Computed values

Q: What does DFT-r2SCAN give for ScAlN2 (Pna21) (-2.25% biaxial strain in the (100) plane)?
A: The lowest Γ-point phonon frequency excluding acoustic modes (imaginary reported as negative) is 136.7 cm^-1, the relative permittivity εr (electronic contribution, averaged over directions) is 5.395 and the n_avg (long-wavelength limit, mean over directions) is 2.323.

Q: What does CHGNet 0.3.0 (machine-learned potential) give for ZrNbCN (P4/mmm)?
A: The lowest Γ-point phonon frequency excluding acoustic modes (imaginary reported as negative) is -31.47 cm^-1.

Task: estimate the DFT-PBEsol result for InGa2As2Sb (I-4m2) (+2.4% shear strain between [110] and [001]).
Answer: lowest Γ-point phonon frequency excluding acoustic modes (imaginary reported as negative) 52.69 cm^-1

Q: What does PET-OMat-S (machine-learned potential) give for ruthenium manganese sulfide (RuMn₃S₈) (R3̄)?
A: The lowest Γ-point phonon frequency excluding acoustic modes (imaginary reported as negative) is 176.9 cm^-1.

Task: estimate the DFT (LDA) result for ordered SnS₁.₂₅Se₀.₇₅ (P3m1).
Answer: lowest Γ-point phonon frequency excluding acoustic modes (imaginary reported as negative) 19.68 cm^-1

Q: What does DFT-PBE give for the Zr-Ni compound ZrNi₂ (Fd3̄m)?
A: The lowest Γ-point phonon frequency excluding acoustic modes (imaginary reported as negative) is 91.44 cm^-1.

Task: estimate the MACE-MPA-0 (machine-learned potential) result for zirconium niobium nitride (Zr₄NbN₅) (R3̄m).
Answer: lowest Γ-point phonon frequency excluding acoustic modes (imaginary reported as negative) 70.76 cm^-1

Task: estimate the PET-OMAD-S (machine-learned potential) result for ordered W₀.₇₅Mo₀.₂₅Si₂ (P2/m).
Answer: lowest Γ-point phonon frequency excluding acoustic modes (imaginary reported as negative) 144.2 cm^-1

Q: What does DFT-PBEsol give for 3R-copper indium oxide (-3% biaxial strain parallel to (0001), zero out-of-plane strain)?
A: The lowest Γ-point phonon frequency excluding acoustic modes (imaginary reported as negative) is 120.9 cm^-1.

Task: estimate the PET-OMat-S (machine-learned potential) result for platinum cobalt silicide (Pt₂Co₃Si₁₀) (R3̄m).
Answer: lowest Γ-point phonon frequency excluding acoustic modes (imaginary reported as negative) 27.31 cm^-1

Q: What does PET-OMat-S (machine-learned potential) give for magnesium copper fluoride (MgCuF₄) (Cmmm)?
A: The lowest Γ-point phonon frequency excluding acoustic modes (imaginary reported as negative) is -202.0 cm^-1.

Q: What does DFT-PBEsol give for Ga₂AlBAs₄ (P3m1)?
A: The lowest Γ-point phonon frequency excluding acoustic modes (imaginary reported as negative) is 48.60 cm^-1.

Task: estimate the PET-OMAD-S (machine-learned potential) result for ordered YSc₀.₅Al₀.₅N₂ (Pmm2).
Answer: lowest Γ-point phonon frequency excluding acoustic modes (imaginary reported as negative) -280.3 cm^-1

Task: estimate the DFT-PBEsol result for HfSn₂GeO₈ (Pm).
Answer: lowest Γ-point phonon frequency excluding acoustic modes (imaginary reported as negative) 44.08 cm^-1

Task: estimate the PET-OMAD-S+D3(BJ) (machine-learned potential) result for ordered AlAs₀.₆Sb₀.₄ (C2).
Answer: lowest Γ-point phonon frequency excluding acoustic modes (imaginary reported as negative) 83.73 cm^-1

Q: What does PBE+D3(BJ) give for tetragonal LaOBiS₂?
A: The lowest Γ-point phonon frequency excluding acoustic modes (imaginary reported as negative) is 14.59 cm^-1.

Task: estimate the PET-OMat-S (machine-learned potential) result for thallium bismuth sulfide (TlBiS₂) (R3̄m) (+0.75% (0001) biaxial strain).
Answer: lowest Γ-point phonon frequency excluding acoustic modes (imaginary reported as negative) 36.91 cm^-1

Q: What does GFN1-xTB (tight binding) give for HfTi3C4 (C2/m)?
A: The lowest Γ-point phonon frequency excluding acoustic modes (imaginary reported as negative) is 153.4 cm^-1.

Task: estimate the PET-OMAD-S (machine-learned potential) result for AlB2-type NbB2 (P6/mmm) (-2.4% biaxial strain in the (0001) plane).
Answer: lowest Γ-point phonon frequency excluding acoustic modes (imaginary reported as negative) 402.0 cm^-1

Q: What does PET-MAD-S 1.6 (machine-learned potential) give for ordered Ti₀.₅Zr₀.₅N (P4/mmm) (pressure: 2 GPa)?
A: The lowest Γ-point phonon frequency excluding acoustic modes (imaginary reported as negative) is 198.8 cm^-1.

Q: What does PET-OMAD-S (machine-learned potential) give for RbSrBr₂I (P4/mmm)?
A: The lowest Γ-point phonon frequency excluding acoustic modes (imaginary reported as negative) is -41.14 cm^-1.

Task: estimate the PET-OMat-S (machine-learned potential) result for cobalt nickel silicide (Co₃Ni₂Si₁₀) (C2/m).
Answer: lowest Γ-point phonon frequency excluding acoustic modes (imaginary reported as negative) 111.5 cm^-1

Task: estimate the DFT-PBEsol result for WMo2 (P-3m1) (+1.5% uniaxial strain along [0001]).
Answer: lowest Γ-point phonon frequency excluding acoustic modes (imaginary reported as negative) 180.4 cm^-1

Q: What does PET-MAD-S 1.6+D3(BJ) (machine-learned potential) give for MgBrI (P3m1) (+1.6% axial strain in the [112̄0] direction)?
A: The lowest Γ-point phonon frequency excluding acoustic modes (imaginary reported as negative) is 79.73 cm^-1.

Q: What does PET-OMAD-S (machine-learned potential) give for Cu2Al2SSe3 (C2)?
A: The lowest Γ-point phonon frequency excluding acoustic modes (imaginary reported as negative) is 58.24 cm^-1.

Q: What does DFT-r2SCAN give for ordered PbSe₀.₅Te₀.₅ (R3̄m)?
A: The lowest Γ-point phonon frequency excluding acoustic modes (imaginary reported as negative) is 23.13 cm^-1.

Experiment gives unstrained KNbO3 (Amm2) an electronic permittivity of 4.69 and a refractive index of 2.3.
Q: What does DFT-PBEsol give for potassium niobium oxide (KNbO₃) (P4mm) (+1.6% axial strain in the [100] direction)?
A: The lowest Γ-point phonon frequency excluding acoustic modes (imaginary reported as negative) is -221.0 cm^-1, the relative permittivity εr (electronic contribution, averaged over directions) is 5.926 and the n_avg (long-wavelength limit, mean over directions) is 2.434.

Task: estimate the r2SCAN+D3(BJ) result for scandium zirconium oxide (Sc₂Zr₂O₇) (Fd3̄m).
Answer: lowest Γ-point phonon frequency excluding acoustic modes (imaginary reported as negative) -131.0 cm^-1

Task: estimate the PET-OMat-S (machine-learned potential) result for tantalum phosphide (TaP) (P6̄m2).
Answer: lowest Γ-point phonon frequency excluding acoustic modes (imaginary reported as negative) 338.6 cm^-1

Experiment gives unstrained TiO2 (phase not stated) a refractive index of 2.9 (at 488 nm, 298 K). Experiment gives unstrained TiO2 (rutile, P42/mnm) an electronic permittivity of 7.3 (square of refractive index) and a size of the birefringence of 0.287 (mean value).
Q: What does DFT (LDA) give for titania (TiO₂) (Fd3̄m) (+2.25% (001) biaxial strain)?
A: The lowest Γ-point phonon frequency excluding acoustic modes (imaginary reported as negative) is 54.53 cm^-1, the relative permittivity εr (electronic contribution, averaged over directions) is 3.263, the n_avg (long-wavelength limit, mean over directions) is 1.806 and the refractive index difference ne − no is -0.056.

Task: estimate the EAM (force field) result for the Co-Pd-Pt compound CoPd₂Pt (P2/m).
Answer: lowest Γ-point phonon frequency excluding acoustic modes (imaginary reported as negative) 76.84 cm^-1

Task: estimate the DFT-PBEsol result for ordered Ta₀.₅Nb₀.₅C (R3̄m).
Answer: lowest Γ-point phonon frequency excluding acoustic modes (imaginary reported as negative) 108.3 cm^-1